DFT results

compound	functional	smallest bond length between C of the adsorbate and Si of the surface [angstrom]	smallest bond length between C of the adsorbate and Co of the surface [angstrom]	smallest bond length between N of the adsorbate and Si of the surface [angstrom]	max. C-H bond length (adsorbate) [angstrom]	max. C-N bond length (adsorbate) [angstrom]	d(C–C) in the adsorbate [angstrom]
CH2CNCH(ads) on CoSi2(110) with Co/Si termination	rev-vdW-DF2	1.90	2.02	1.82	1.10	1.45	1.41